{"compound": "Sn₃Pt₄SiS₄", "space_group": "P1, #1", "method": "DFT-r2SCAN", "remark": "doubtful", "average ε_∞": 16.18, "n_∞ (orientational average)": 4.023}
{"compound": "Sc₂SrS₂Se₂", "space_group": "Cccm, #66", "method": "DFT-r2SCAN", "average ε_∞": 5.257, "n_∞ (orientational average)": 2.293}
{"compound": "Al3GaP2As2", "space_group": "Amm2", "system": "-1.6% uniaxial strain along [100]", "method": "DFT-PBEsol", "remark": "doubtful", "average ε_∞": 9.577, "n_∞ (orientational average)": 3.095}
{"compound": "LiNa₇O₄", "space_group": "P4̄3m, #215", "method": "DFT (LDA)", "average ε_∞": 3.087, "n_∞ (orientational average)": 1.757, "birefringence n_∥ − n_⊥ relative to the optic axis": 0.000}
{"compound": "TaRbF₆", "space_group": "Fm3̄m, #225", "system": "[111] axis strained uniaxially by +3%", "method": "DFT-r2SCAN", "average ε_∞": 1.656, "n_∞ (orientational average)": 1.287, "birefringence n_∥ − n_⊥ relative to the optic axis": 0.002}
{"compound": "CdAl4Sb4S", "space_group": "R3m", "method": "DFT-PBEsol", "remark": "doubtful", "average ε_∞": 10.85, "n_∞ (orientational average)": 3.294}
{"compound": "Cd₂Si₂P₃As", "space_group": "C2, #5", "method": "r²SCAN+D4", "average ε_∞": 10.01, "n_∞ (orientational average)": 3.164}
{"compound": "InScY₂N₄", "space_group": "Cmmm, #65", "system": "+1.2% isotropic strain within the (001) plane", "method": "DFT-PBEsol", "remark": "doubtful", "average ε_∞": 10.25, "n_∞ (orientational average)": 3.202}
{"compound": "CsNaHgS2", "space_group": "I-4m2", "method": "DFT-r2SCAN", "remark": "doubtful", "average ε_∞": 5.144, "n_∞ (orientational average)": 2.268}
{"compound": "Zn₄S₂SeTe", "space_group": "Pm, #6", "system": "[100] axis strained uniaxially by +0.8%", "method": "DFT-PBEsol", "remark": "doubtful", "average ε_∞": 7.152, "n_∞ (orientational average)": 2.674}
{"compound": "Cd₂SrO₃", "space_group": "Immm, #71", "method": "DFT-r2SCAN", "remark": "doubtful", "average ε_∞": 4.836, "n_∞ (orientational average)": 2.199}
{"compound": "K₄H₄Te₃S", "space_group": "P1, #1", "method": "DFT-PBEsol", "remark": "doubtful", "average ε_∞": 6.601, "n_∞ (orientational average)": 2.569}